{"formula": "RbO(010) surface", "sg": "Immm", "case": "film 11.9 angstroms in thickness", "xc": "HSE06@PBE", "electron affinity [eV]": 1.2}
{"formula": "LiSbTe2(11-20) surface", "sg": "P-3m1", "case": "film 6.4 angstroms in thickness", "xc": "GGA-PBEsol", "electron affinity [eV]": 4.6}
{"formula": "FeSe2", "sg": "Pa-3", "case": "(001) surface, 11.4 Å film", "xc": "GGA-PBEsol", "remark": "doubtful", "electron affinity [eV]": 4.6}
{"formula": "β-MgCl2", "sg": "P-3m1", "case": "sheet, 4 layers", "xc": "rVV10", "electron affinity [eV]": 2.6}
{"formula": "aluminum monophosphide", "case": "(110) slab, t ≈ 8 Å, outermost P atoms replaced with Sb", "xc": "HSE06 hybrid DFT", "electron affinity [eV]": 4.0}
{"formula": "ZrO2", "sg": "P42/nmc", "case": "(100) surface, 9.0 Å film", "xc": "revPBE", "electron affinity [eV]": 2.1, "observed": "ZrO2 (phase not stated): electron affinity = 2.07 eV"}
{"formula": "Ga2AlAs3(010) surface", "sg": "Imm2", "case": "film 12.2 angstroms in thickness", "xc": "GGA-PBE", "electron affinity [eV]": 4.1}
{"formula": "MoAsF", "sg": "R3m", "case": "sheet, 2 layers", "xc": "LAK", "remark": "doubtful", "electron affinity [eV]": 4.7}
{"formula": "MgScGaO4", "sg": "R3m", "case": "(11-20) surface, 4.9 Å film", "xc": "revTPSS", "electron affinity [eV]": 2.3}
{"formula": "In2SeS", "sg": "R3m", "case": "two-dimensional crystal, thickness 1 layer", "xc": "PBE+D3(BJ)", "remark": "doubtful", "electron affinity [eV]": 4.5}
{"formula": "InAl3AsBi3(010) surface", "sg": "Cm", "case": "film 11.1 angstroms in thickness", "xc": "GGA-PBEsol", "electron affinity [eV]": 4.2}
{"formula": "antimony orthophosphate", "sg": "P21/m", "case": "two-dimensional crystal, 2 layers thick", "xc": "HSE06@PBE", "electron affinity [eV]": 1.8}
{"formula": "B-Ta2O5", "sg": "C2/c", "case": "(001) surface, 8.0 Å film", "xc": "optB86b-vdW", "electron affinity [eV]": 5.5, "observed": "Ta2O5 (phase not stated): electron affinity = 3.3 eV"}
{"formula": "Ni2Cl3Br", "sg": "C2/m", "case": "sheet, 2 layers", "xc": "r2SCAN+rVV10", "electron affinity [eV]": 5.0}
{"formula": "Al2InGa2P3As2(010) surface", "sg": "Cm", "case": "film 8.0 angstroms in thickness", "xc": "PBE+D3(BJ)", "electron affinity [eV]": 3.9}
{"formula": "InAl2GaAs3Sb(010) surface", "sg": "Cm", "case": "film 6.2 angstroms in thickness", "xc": "GGA-PBEsol", "electron affinity [eV]": 4.9}
{"formula": "lutetium(III) nitride", "case": "(001) slab, thickness t ≈ 10 Å", "xc": "GGA-PBE", "electron affinity [eV]": 3.0}
{"formula": "Cd2ZnS3(100) surface", "sg": "C2", "case": "film 6.0 angstroms in thickness", "xc": "GGA-PBEsol", "electron affinity [eV]": 4.0}
{"formula": "CuPt-ordered In2PAs(11-20) surface", "case": "film 6.3 angstroms in thickness", "xc": "HSE06@PBE", "electron affinity [eV]": 4.3}
{"formula": "hafnium zirconate(010) surface", "sg": "Pc", "case": "film 10.1 angstroms in thickness", "xc": "DFT-LDA", "electron affinity [eV]": 3.9}
{"formula": "TiSSe", "sg": "P-3m1", "case": "two-dimensional crystal, thickness 1 layer", "xc": "PBE+D3(BJ)", "electron affinity [eV]": 5.7}
{"formula": "Ga5P2As3(11-20) surface", "sg": "R3m", "case": "film 4.0 angstroms in thickness", "xc": "GGA-PBE", "electron affinity [eV]": 3.7}
{"formula": "WMoS2Se2", "sg": "Cm", "case": "sheet, 3 layers", "xc": "DFT-LDA", "remark": "doubtful", "electron affinity [eV]": 4.2}
{"formula": "InGaSSe", "sg": "P63mc", "case": "sheet, 2 layers", "xc": "HSE06@PBE", "remark": "doubtful", "electron affinity [eV]": 3.7}
{"formula": "GeSb2Se2Te2", "sg": "R3m", "case": "two-dimensional crystal, 2 layers thick", "xc": "MS2", "remark": "doubtful", "electron affinity [eV]": 5.1}
{"formula": "w-boron nitride(10-10) surface", "sg": "P63mc", "case": "film 6.6 angstroms in thickness", "xc": "optB88-vdW", "electron affinity [eV]": 1.7, "observed": "BN (cubic, F-43m): electron affinity = -0.3 eV"}
{"formula": "wurtzite SiGe(11-20) surface", "sg": "P63mc", "case": "H-capped slab of thickness 11.9 Å", "xc": "r2SCAN meta-GGA", "electron affinity [eV]": 3.2}
{"formula": "Na3I2Br(11-20) surface", "sg": "P-6m2", "case": "film 4.3 angstroms in thickness", "xc": "GGA-PBEsol", "electron affinity [eV]": 2.4}
{"formula": "bismuth oxytelluride", "case": "(101) slab, thickness ≈ 8 Å, indices referred to the ordered cell", "xc": "PBEsol+D3(BJ)", "electron affinity [eV]": 3.2}
{"formula": "SnGeSTe(010) surface", "sg": "Cm", "case": "film 8.4 angstroms in thickness", "xc": "GGA-PBE", "electron affinity [eV]": 3.9}
{"formula": "hafnium titanate(100) surface", "sg": "C2/m", "case": "film 10.0 angstroms in thickness", "xc": "r2SCAN meta-GGA", "electron affinity [eV]": 3.9}
{"formula": "TiGaCl6", "sg": "R3", "case": "two-dimensional crystal, thickness 1 layer", "xc": "GGA-PBEsol", "electron affinity [eV]": 5.2}